{"formula": "CrSi", "sg": "P213", "xc": "r2SCAN", "remark": "the magnetic order is undecided", "largest atomic moment [μB]": 2.05, "magnetisation [T]": 0.28, "size of the spin polarisation at Fermi level [%]": 6, "lead of parallel spins over the best other order [meV per magnetic atom]": -20}
{"formula": "Pr6SiP4", "sg": "Cmcm", "xc": "r2SCAN+rVV10", "remark": "4f moments left out; the magnetic order is undecided", "largest atomic moment [μB]": 0.08, "magnetisation [T]": 0.03, "size of the spin polarisation at Fermi level [%]": 3}
{"formula": "infinite-layer CaCuO2", "xc": "r2SCAN", "largest atomic moment [μB]": 0.47, "magnetisation [T]": 0.00, "lead of parallel spins over the best other order [meV per magnetic atom]": -40, "expt.": "ordered moment 0.51 μB (for Cu)"}
{"formula": "orthorhombic Al2Fe3Th", "sg": "Cmmm", "xc": "r2SCAN", "largest atomic moment [μB]": 2.63, "magnetisation [T]": 0.84, "size of the spin polarisation at Fermi level [%]": 25, "lead of parallel spins over the best other order [meV per magnetic atom]": 47}
{"formula": "rhombohedral Fe2Mg2O24P6TiZr", "sg": "R3", "xc": "r2SCAN+U", "largest atomic moment [μB]": 4.02, "magnetisation [T]": 0.00, "lead of parallel spins over the best other order [meV per magnetic atom]": -16}
{"formula": "Cu8Mn7SnO16", "sg": "P-1", "xc": "r2SCAN+U", "remark": "the magnetic order is undecided", "largest atomic moment [μB]": 3.81, "magnetisation [T]": 0.15, "size of the spin polarisation at Fermi level [%]": 100, "lead of parallel spins over the best other order [meV per magnetic atom]": -10}
{"formula": "monoclinic CoF48Ge3S8", "sg": "C2/m", "xc": "r2SCAN+rVV10", "remark": "the magnetic order is undecided", "largest atomic moment [μB]": 3.36, "magnetisation [T]": 0.07, "lead of parallel spins over the best other order [meV per magnetic atom]": 0.0}
{"formula": "rhombohedral AlFe8", "sg": "R-3", "xc": "r2SCAN", "largest atomic moment [μB]": 2.76, "magnetisation [T]": 2.21, "size of the spin polarisation at Fermi level [%]": 33, "lead of parallel spins over the best other order [meV per magnetic atom]": 250}
{"formula": "tetragonal Cu8NaO16Sr7", "sg": "I4/mmm", "xc": "r2SCAN+U", "largest atomic moment [μB]": 0.49, "magnetisation [T]": 0.00, "size of the spin polarisation at Fermi level [%]": 0.00, "lead of parallel spins over the best other order [meV per magnetic atom]": -86}
{"formula": "triclinic AgBi2F12", "sg": "P-1", "xc": "r2SCAN+D4", "largest atomic moment [μB]": 0.60, "magnetisation [T]": 0.00, "lead of parallel spins over the best other order [meV per magnetic atom]": -3}
{"formula": "triclinic As16FeSb16Sn16Zn15", "sg": "P1", "xc": "r2SCAN+rVV10", "largest atomic moment [μB]": 3.14, "magnetisation [T]": 0.00, "lead of parallel spins over the best other order [meV per magnetic atom]": -5}
{"formula": "tetragonal CoLaSn2", "sg": "P4/nmm", "xc": "r2SCAN+rVV10", "largest atomic moment [μB]": 1.26, "magnetisation [T]": 0.00, "size of the spin polarisation at Fermi level [%]": 0.00, "lead of parallel spins over the best other order [meV per magnetic atom]": -103}
{"formula": "triclinic Li4Ni3O16Sn5", "sg": "P1", "xc": "r2SCAN+U", "remark": "the magnetic order is undecided", "largest atomic moment [μB]": 1.67, "magnetisation [T]": 0.15, "lead of parallel spins over the best other order [meV per magnetic atom]": 1}
{"formula": "triclinic Al15FeO32Sn8", "sg": "P1", "xc": "HSEsol", "remark": "the magnetic order is undecided", "largest atomic moment [μB]": 3.75, "magnetisation [T]": 0.08}
{"formula": "tetragonal Pr5Si3", "sg": "I4/mcm", "xc": "r2SCAN", "remark": "4f moments left out", "largest atomic moment [μB]": 0.36, "magnetisation [T]": 0.05, "size of the spin polarisation at Fermi level [%]": 39, "lead of parallel spins over the best other order [meV per magnetic atom]": 29}
{"formula": "orthorhombic CuOY3", "sg": "Cmcm", "xc": "r2SCAN", "remark": "the magnetic order is undecided", "largest atomic moment [μB]": 0.07, "magnetisation [T]": 0.06, "size of the spin polarisation at Fermi level [%]": 30}
{"formula": "rhombohedral MoO3Sc", "sg": "R-3", "xc": "r2SCAN+U", "largest atomic moment [μB]": 1.73, "magnetisation [T]": 0.00, "lead of parallel spins over the best other order [meV per magnetic atom]": -169}
{"formula": "monoclinic CN3Ti8", "sg": "C2/m", "xc": "r2SCAN", "remark": "the magnetic order is undecided", "largest atomic moment [μB]": 0.15, "magnetisation [T]": 0.18, "size of the spin polarisation at Fermi level [%]": 0.00, "lead of parallel spins over the best other order [meV per magnetic atom]": 3}
{"formula": "orthorhombic LiNiO4Sb", "sg": "Imma", "xc": "r2SCAN+U", "largest atomic moment [μB]": 1.69, "magnetisation [T]": 0.00, "lead of parallel spins over the best other order [meV per magnetic atom]": -5}
{"formula": "cubic Cu3MnTe4", "sg": "P-43m", "xc": "r2SCAN+rVV10", "largest atomic moment [μB]": 3.89, "magnetisation [T]": 0.00, "size of the spin polarisation at Fermi level [%]": 0.00, "lead of parallel spins over the best other order [meV per magnetic atom]": -10}
{"formula": "monoclinic Gd2MoO6", "xc": "r2SCAN+rVV10", "remark": "the magnetic order is undecided", "largest atomic moment [μB]": 6.84, "magnetisation [T]": 0.00, "lead of parallel spins over the best other order [meV per magnetic atom]": -2}
{"formula": "monoclinic B4Ce2Ir3Ru3", "sg": "P2/m", "xc": "r2SCAN", "remark": "the magnetic order is undecided", "largest atomic moment [μB]": 0.72, "magnetisation [T]": 0.12, "size of the spin polarisation at Fermi level [%]": 54, "lead of parallel spins over the best other order [meV per magnetic atom]": 9}
{"formula": "La2AlRuO6", "sg": "R-3", "xc": "r2SCAN", "largest atomic moment [μB]": 0.59, "magnetisation [T]": 0.00, "lead of parallel spins over the best other order [meV per magnetic atom]": -2}
{"formula": "trigonal Ag8Al7NbO16", "sg": "P-3m1", "xc": "r2SCAN", "remark": "the magnetic order is undecided", "largest atomic moment [μB]": 0.45, "magnetisation [T]": 0.04, "size of the spin polarisation at Fermi level [%]": 49, "lead of parallel spins over the best other order [meV per magnetic atom]": -5}